## Y6Pt2Sn in Immm
r²SCAN results
⟨q_Bader⟩(Y): 1.24 e
⟨q_Bader⟩(Pt): -2.58 e
⟨q_Bader⟩(Sn): -2.25 e

## tetragonal Fr2CuO2 in I4/mmm
r2SCAN+rVV10 results
⟨q_Bader⟩(Fr): 0.83 e
⟨q_Bader⟩(Cu): 0.64 e
⟨q_Bader⟩(O): -1.15 e

## cubic ThNiSn in F-43m
r²SCAN results
⟨q_Bader⟩(Th): 1.63 e
⟨q_Bader⟩(Ni): -0.95 e
⟨q_Bader⟩(Sn): -0.68 e

## tetragonal Ti8CO4 in P-4m2
r²SCAN results
⟨q_Bader⟩(Ti): 1.04 e
⟨q_Bader⟩(C): -2.19 e
⟨q_Bader⟩(O): -1.53 e

## cubic Eu6In2NH in Fm-3m
r2SCAN+rVV10 results
⟨q_Bader⟩(Eu): 1.09 e
⟨q_Bader⟩(In): -1.96 e
⟨q_Bader⟩(N): -1.85 e
⟨q_Bader⟩(H): -0.77 e

## tetragonal Pt6SnSb in P4/mmm
r²SCAN results
⟨q_Bader⟩(Pt): -0.38 e
⟨q_Bader⟩(Sn): 1.24 e
⟨q_Bader⟩(Sb): 1.03 e

## monoclinic C15H17NO4 in P21
r2SCAN+rVV10 results
⟨q_Bader⟩(C): 0.33 e
⟨q_Bader⟩(H): 0.06 e
⟨q_Bader⟩(O): -1.18 e
⟨q_Bader⟩(N): -1.11 e

## rhombohedral La4PtAg2In in R-3m
r²SCAN results
⟨q_Bader⟩(La): 1.33 e
⟨q_Bader⟩(Pt): -2.01 e
⟨q_Bader⟩(Ag): -1.11 e
⟨q_Bader⟩(In): -1.09 e

## tetragonal CaMg9Pt2 in I41/amd
r²SCAN results
⟨q_Bader⟩(Ca): 1.37 e
⟨q_Bader⟩(Mg): 0.98 e
⟨q_Bader⟩(Pt): -4.85 e

## triclinic C12H9ClN2O2Ru in P-1
r2SCAN+rVV10 results
⟨q_Bader⟩(N): -1.30 e
⟨q_Bader⟩(H): 0.07 e
⟨q_Bader⟩(Ru): 1.05 e
⟨q_Bader⟩(C): 0.33 e
⟨q_Bader⟩(O): -1.21 e
⟨q_Bader⟩(Cl): -0.69 e

## orthorhombic HfFeAs in Pnma
r²SCAN results
⟨q_Bader⟩(Hf): 1.45 e
⟨q_Bader⟩(Fe): 0.05 e
⟨q_Bader⟩(As): -1.50 e

## Y2Rh5SnSi2 in P4/mbm
r²SCAN results
⟨q_Bader⟩(Y): 1.75 e
⟨q_Bader⟩(Rh): -0.97 e
⟨q_Bader⟩(Sn): 0.34 e
⟨q_Bader⟩(Si): 0.52 e

## tetragonal ZrCrP in I4/mmm
r²SCAN results
⟨q_Bader⟩(Zr): 1.39 e
⟨q_Bader⟩(Cr): 0.47 e
⟨q_Bader⟩(P): -1.86 e

## orthorhombic Ca(NH3)2Cl2 in Imma
r2SCAN+rVV10 results
⟨q_Bader⟩(Ca): 1.60 e
⟨q_Bader⟩(N): -1.21 e
⟨q_Bader⟩(H): 0.41 e
⟨q_Bader⟩(Cl): -0.81 e

## trigonal Rb3LiCr2O8 in P-3m1
r²SCAN results
⟨q_Bader⟩(Rb): 0.88 e
⟨q_Bader⟩(Li): 0.93 e
⟨q_Bader⟩(Cr): 2.16 e
⟨q_Bader⟩(O): -0.99 e

## hexagonal LaMg3P3 in P63/mmc
r²SCAN results
⟨q_Bader⟩(La): 1.72 e
⟨q_Bader⟩(Mg): 1.62 e
⟨q_Bader⟩(P): -2.19 e

## cubic Ra2GdTaO6 in Fm-3m
r²SCAN results
⟨q_Bader⟩(Ra): 1.62 e
⟨q_Bader⟩(Gd): 2.12 e
⟨q_Bader⟩(Ta): 2.99 e
⟨q_Bader⟩(O): -1.39 e

## cubic Ta2Ni21B6 in Fm-3m
r²SCAN results
⟨q_Bader⟩(Ta): 1.46 e
⟨q_Bader⟩(Ni): -0.06 e
⟨q_Bader⟩(B): -0.28 e

## Ca2Ir2ZnGa3 in Cm
r²SCAN results
⟨q_Bader⟩(Ca): 1.40 e
⟨q_Bader⟩(Ir): -1.59 e
⟨q_Bader⟩(Zn): 0.05 e
⟨q_Bader⟩(Ga): 0.11 e

## triclinic C15H10N2OS in P-1
r2SCAN+rVV10 results
⟨q_Bader⟩(C): 0.17 e
⟨q_Bader⟩(H): 0.07 e
⟨q_Bader⟩(O): -1.15 e
⟨q_Bader⟩(N): -1.22 e
⟨q_Bader⟩(S): 0.34 e

## tetragonal Ti2Co2Pt2ZnAl in P-4m2
r²SCAN results
⟨q_Bader⟩(Ti): 1.51 e
⟨q_Bader⟩(Co): -0.38 e
⟨q_Bader⟩(Pt): -2.22 e
⟨q_Bader⟩(Zn): 0.26 e
⟨q_Bader⟩(Al): 1.90 e

## monoclinic HfZrTiNi4As4 in Pm
r²SCAN results
⟨q_Bader⟩(Hf): 1.68 e
⟨q_Bader⟩(Zr): 1.65 e
⟨q_Bader⟩(Ti): 1.40 e
⟨q_Bader⟩(Ni): -0.20 e
⟨q_Bader⟩(As): -0.99 e

## tetragonal Nb5CrRu10B4 in P4/m
r²SCAN results
⟨q_Bader⟩(Nb): 1.34 e
⟨q_Bader⟩(Cr): 0.81 e
⟨q_Bader⟩(Ru): -0.64 e
⟨q_Bader⟩(B): -0.28 e

## cubic K2YIO6 in Fm-3m
r²SCAN results
⟨q_Bader⟩(K): 0.84 e
⟨q_Bader⟩(Y): 2.29 e
⟨q_Bader⟩(I): 3.73 e
⟨q_Bader⟩(O): -1.28 e

## α-NbO2 in I41/a
r²SCAN results
⟨q_Bader⟩(Nb): 2.46 e
⟨q_Bader⟩(O): -1.23 e

## tetragonal La5Ru2Ga in I4/mcm
r²SCAN results
⟨q_Bader⟩(La): 1.01 e
⟨q_Bader⟩(Ru): -1.65 e
⟨q_Bader⟩(Ga): -1.77 e

## tetragonal ZnGaAl5 in P4/mmm
r²SCAN results
⟨q_Bader⟩(Zn): -1.38 e
⟨q_Bader⟩(Ga): -0.84 e
⟨q_Bader⟩(Al): 0.44 e

## YRhAg in P63/mmc
r²SCAN results
⟨q_Bader⟩(Y): 1.67 e
⟨q_Bader⟩(Rh): -1.25 e
⟨q_Bader⟩(Ag): -0.41 e

## tetragonal YMg2SnN in P4/mmm
r²SCAN results
⟨q_Bader⟩(Y): 1.68 e
⟨q_Bader⟩(Mg): 1.62 e
⟨q_Bader⟩(Sn): -2.56 e
⟨q_Bader⟩(N): -2.37 e

## rhombohedral Na2PbV2O7 in R32
r²SCAN results
⟨q_Bader⟩(Na): 0.90 e
⟨q_Bader⟩(Pb): 1.52 e
⟨q_Bader⟩(V): 2.25 e
⟨q_Bader⟩(O): -1.12 e

## tetragonal RaSr3Pd2O4F4 in P4mm
r²SCAN results
⟨q_Bader⟩(Ra): 1.63 e
⟨q_Bader⟩(Sr): 1.66 e
⟨q_Bader⟩(Pd): 0.77 e
⟨q_Bader⟩(O): -1.18 e
⟨q_Bader⟩(F): -0.86 e

## Ba3BiSb2O9 in P-3m1
r²SCAN results
⟨q_Bader⟩(Ba): 1.60 e
⟨q_Bader⟩(Bi): 1.98 e
⟨q_Bader⟩(Sb): 2.70 e
⟨q_Bader⟩(O): -1.36 e